DFT results

amorphous SiO2 with 4.1×10¹⁴ OH/cm², reaction O-[C4H12NSi]* + Ru(EtCp)2 → O-Ru(EtCp)* + [C4H12NSi]EtCp (Ru(EtCp)2 = bis(ethylcyclopentadienyl)ruthenium) at a full inhibitor layer of bis(dimethylamino)dimethylsilane (bound by SiMe2(NMe2)2 + H* → SiC4H12N* + C2H7N; 2.1 per nm²), less one molecule per cell,, surface cell area 1.45 nm², p = 10 Pa | transition-state theory on r2SCAN+rVV10 (remark: not checked against measurements; a higher saddle may lie on the way; an unconfirmed saddle; one patch of a glass that a learned potential made; the reference layer relaxed to a lower form; the slab has a lower form; with estimated vibrations) | log10 of the net rate per site in s⁻¹, ignoring competing reactions (150 °C): -40.4 | log10 of the net rate per site in s⁻¹, ignoring competing reactions (250 °C): -33.4 | log10 of the net rate per site in s⁻¹, ignoring competing reactions (350 °C): -28.5